bare Cu2O(111), ordered monolayer of the phosphonic acid C18H39O3P (R-PO(OH)2 → RPO3H* + H*, R = octadecyl, H* on a surface anion); BEEF-vdW on rev-vdW-DF2 geometries (remark: this kind of calculation missed its lab check; a non-stoichiometric surface may be more stable; at one density or more, not every molecule is bonded to the surface; at one density or more, protons moved, so the layer isn't quite the equation's product; at one density or more, includes a rearrangement of the surface); grafting density σ with the lower energy per molecule (tested at 3.23 and 4.84) 3.23 molecules/nm²
clean Cu(100), ordered monolayer of the phosphonic acid C4H11O3P (R-PO(OH)2 → RPO3* + H2, R = butyl); rev-vdW-DF2 (remark: this kind of calculation missed its lab check); SAM packing density with the lowest energy per adsorbate (3.94 vs 4.51 vs 5.26) 3.94 molecules/nm²
bare (-111)-oriented monoclinic HfO2 surface, ordered monolayer of the sulfonic acid C12H26O3S (R-SO3H → RSO3* + H*, R = dodecyl, H* on a surface anion); BEEF-vdW on rev-vdW-DF2 geometries (remark: this kind of calculation missed its lab check); grafting density σ with the lower energy per molecule (tested at 2.29 and 4.58) 2.29 molecules/nm²